Calculated properties

Q: What does rev-vdW-DF2 give for (CH3)3CNH2 on (CH3)3CN-precovered Mo(110) (2.9 (CH3)3CN/nm²) (1.75 nm² cell)?
A: The d_min(N–Mo), adsorbate N to surface Mo is 2.40 Å, the largest C-C bond length inside the adsorbate is 1.54 Å and the length of the C–N bond in the adsorbed state is 1.50 Å.

Task: estimate the RPBE//rev-vdW-DF2 result for the reaction Ru(hfac)2(CO)2(g) + 6 NH3(g) → Ru(s) + 6 HCN(g) + 6 CO(g) + H2(g) + 12 HF(g) (hfac: hexafluoroacetylacetonate) (remark: this method missed its lab check, putting depositions too far uphill).
Answer: reaction energy (electronic) 8.79 eV, thermodynamic driving force as ΔG of reaction at 200 °C, each gas at 1 bar -6.30 eV, thermodynamic driving force as ΔG of reaction at 300 °C, each gas at 1 bar -9.10 eV and thermodynamic driving force as ΔG of reaction at 400 °C, each gas at 1 bar -11.90 eV

Task: estimate the HSE06 on r2SCAN+rVV10 geometries result for wz-GaN:Mg,Hf with 8.33% Mg and 8.33% Hf as percentages of all cation sites ((0001) film at -2% biaxial strain, one quasi-random Ga40Mg4Hf4N48 cell, uniform polarization reversal through the layered hexagonal structure) (remark: not checked against measurements).
Answer: polarization switching barrier 548.1 meV per formula unit

Q: What does DD-PBE0 on HSE06 geometries give for the (V_O–Ti_Hf) defect complex in ferroelectric orthorhombic HfO2 (charge -1, spin 1/2, on the O site with 4 Hf at a mean 2.18 Å, about C1 symmetry) (remark: the electron may be partly the host's own)?
A: The total hafnium spin population is 0.01 electrons, the total oxygen spin population is 0.08 electrons and the total titanium spin population is 0.91 electrons.

Q: What does DFT (r2SCAN) give for a Si vacancy near the SiO2/Si(001) interface (model 3) (7.6 Å into the Si from interface 1, at a site bonded to 4 Si) (remark: one site in one model; the same calculation in HSE06 missed its lab check)?
A: The energy of the +1/0 charge transition level above the valence-band maximum of silicon is 0.06 eV, the energy of the 0/-1 charge transition level above the valence-band maximum of silicon is 0.40 eV and the energy of the -1/-2 charge transition level above the valence-band maximum of silicon is 0.75 eV.

Task: estimate the HISS result for C on Ge's site next to C on Ge's site in diamond-cubic Ge [Fd-3m] (net spin 0 μB at charge -2 and 1 μB at charge -3, in a metastable form at charge -2) (remark: a lower electronic state was found; the pair isn't bound at some charges; such barriers missed their lab check, and real ones can be far lower).
Answer: classical thermal barrier for electron capture from the 1D configuration-coordinate model, starting charge state -2 0.01 eV, Marcus electron-capture barrier, q = -2 0.02 eV and Marcus activation energy for hole capture by the defect in charge state -3 0.51 eV

Q: What does r2SCAN+rVV10 give for initially clean Si(111)-(2×2) adatom–rest-atom surface after adsorption of 7.8 I atoms per nm² (1.53 nm² cell) (remark: a rebuilt layer, which a real surface needn't reach; from a provisional projection)?
A: The mean ICOHP per I-Si bond, added I with 1 Si neighbors is -5.29 eV and the average covalent bond order ICOBI between I and Si for newly added I bonded to 1 Si is 0.94.

Task: estimate the HSE06 (relaxed in HSE06) + transition-state theory with r2SCAN prefactors result for an O vacancy holding one H in amorphous In-Nb oxide (In:Nb = 5:1) (mean over sites) (remark: a learned potential made the glass; not checked against measurements).
Answer: log10(k/s⁻¹) of the lowest-barrier metal-to-metal H hop at 100 °C, q = +1 -7.1, log10(k/s⁻¹) of the lowest-barrier metal-to-metal H hop at 250 °C, q = +1 -1.4 and log10(k/s⁻¹) of the lowest-barrier metal-to-metal H hop at 400 °C, q = +1 1.8